Q: What does transition-state theory on r2SCAN+rVV10 give for HfCl4 adsorbed on a full inhibitor layer of 2,2,6,6-tetramethyl-3,5-heptanedione (enol) (bound by Hthd + OH* → C11H19O2* + H2O; 1.4 per nm²), less one molecule per cell, on amorphous SiO$_2$ with 4.1 OH/nm² (1.45 nm² slab cell, gas phase at 10 Pa) (remark: not checked against measurements; one patch of a glass that a learned potential made; the slab has a lower form; with estimated vibrations)?
A: The log10 of the equilibrium fractional coverage by the intact molecule, ignoring reactions (250 °C) is -0.1.